* periclase (MgO), Li dopant on a Mg site neighboring a B dopant on a Mg site (Li_Mg–B_Mg), charge +1, spin 1/2, about Cs symmetry, nucleus: Mg with 6 O at 2.04 to 2.14 Å, 2.14 Å from the atom with the most spin, mean of 2 alike: r2SCAN on HSE06 geometries (remark: HSE06, which gave the structure, may spread the hole too far; the isotropic part lacks core polarization) A_iso(²⁵Mg) 2.11 MHz, b(²⁵Mg) = (A∥ − a)/2 -0.12 MHz